Within HSE, Y5Ru2O12 (C2/m) is found to have a calculated least direct gap of 2.25 eV.

the Mg8Ga11Sn8As27 (123) surface (I-4) was studied in r²SCAN (remark: may be polar), where its surface energy equals 0.71 J/m2.

Within r²SCAN, the (001) surface of Hf2TiO3N2 (Cmc21) is found to have a surface energy of 1.34 J/m2.

Within HSE06+D3, Sr19In2Sn19O40 (P1) is found to have a calculated band gap of 1.34 eV.

Within HSE, Ba12Sr4Ca7BeMo8O48 (Cm) is found to have a net magnetic moment of 0.00 μB/atom.

Bi4V2O11 (P21/c) was studied in r²SCAN, where its bulk modulus equals 49 GPa.

ScInO3 (R-3) was studied in r²SCAN, where its volume equals 12.2 Å³/atom.

Within r²SCAN, LaRu (Cmcm) is found to have a formation energy of -0.15 eV/atom.